DFT results

When CaTl3Rb3Br8 in #166 is calculated with r2SCAN+rVV10, the E_form is -1.61 eV per atom.

When LaY5Mg6 in Cmmm is calculated with r2SCAN, the E_form is -0.11 eV per atom.

When Ti2HfSi2 in #127 is calculated with r2SCAN, the E_form is -0.78 eV per atom.

When Cs3Na2NpCl9 in P-3m1 is calculated with r2SCAN+rVV10, the E_form is -2.29 eV per atom.

We ran r2SCAN on CuFeSb in #129 and found that its E_form is 0.04 eV per atom.

We ran r2SCAN on RuNiLaSi2 in #119 and found that its E_form is -0.82 eV per atom.

When Ni2Fe7 in #164 is calculated with r2SCAN, the E_form is -0.04 eV per atom.

We ran r2SCAN on Pt2Pd6Ni in #12 and found that its E_form is -0.01 eV per atom.

When YMgCo in C2/m is calculated with r2SCAN, the E_form is -0.05 eV per atom.

When Rb2Te2O7 in Pbam is calculated with r2SCAN, the E_form is -1.35 eV per atom.

We ran r2SCAN+U on FeK3As2O6 in #164 and found that its E_form is -1.74 eV per atom.

When GdNaGe2O6 in #15 is calculated with r2SCAN, the E_form is -2.38 eV per atom.

We ran r2SCAN on Ga2NiMg in #63 and found that its E_form is -0.34 eV per atom.

When GaSc6As2S3 in #12 is calculated with r2SCAN, the E_form is -1.68 eV per atom.

When Ta4Ru5In in P4/mmm is calculated with r2SCAN, the E_form is -0.37 eV per atom.

When Li3Tl in Fm-3m is calculated with r2SCAN, the E_form is -0.26 eV per atom.